Simulation summary

[ωB97X-D3(BJ)] the transition state of the gas-phase ligand exchange InHCl2 + SiH4 → InH2Cl + SiH3Cl, singlet path: In···Cl separation in the bond undergoing cleavage = 2.49 Å, MBO of the breaking In–Cl bond = 0.50, Si···H separation in the bond undergoing cleavage = 1.72 Å, MBO of the breaking Si–H bond = 0.49, forming In–H bond length = 1.84 Å, Mayer bond index for the forming In-H bond = 0.44